crystal  case  theory  remark  Bader charge of Kr [e]  largest displacement of an atom of the glass [Å]  strain energy of the glass [eV]
SnO$_2$ with an amorphous structure  one Kr atom, at one cell's bottleneck, in a ring of 6 Sn and 6 O atoms, centred 1.59 Å from the nearest atom of the undisturbed glass, closest contact Kr to O 2.48 Å, at the transition state  r²SCAN+rVV10  a learned potential made the glass; bonds of the glass change; a lower path may be missing  0.01  1.30  3.93